{"compound": "pair of neutral Lu and Hg atoms in vacuum", "system": "lowest electronic state found, classical scattering, repulsive part of the potential, vs. center-of-mass energy", "method": "scalar-relativistic PBE0", "remark": "not checked against measurements", "momentum-transfer cross section at 100 eV [Å²]": 5.60, "momentum-transfer cross section at 300 eV [Å²]": 3.67, "momentum-transfer cross section at 1000 eV [Å²]": 2.19, "momentum-transfer cross section at 3000 eV [Å²]": 1.29}